DFT results

Formula & Symmetry & Case & Method & Result \\
\hline
Ag1 Ga2 Sc3 & #123 & - & PET-OMAD-S (machine-learned potential) & G_Hill 31.25 GPa; Young's modulus E in the Hill approximation 83.19 GPa; C11 103.4 GPa; C12 64.35 GPa; C13 78.05 GPa; C33 91.07 GPa \\
Ge1 Ir1 La1 & #194 & - & DFT-HSE06 & N(E) within ~0.2 eV of E_F 0.646 states/eV per atom \\
Al4 Pt1 Rh3 & #47 & under an applied pressure of 6 GPa & HSE12 & minimum optical phonon frequency ω_min at the Γ point (imaginary modes negative) 104.8 cm^-1 \\
C2 Si1 W1 & #26 & - & vdW-DF3-opt2 & E_f 0.30 eV atom⁻¹ \\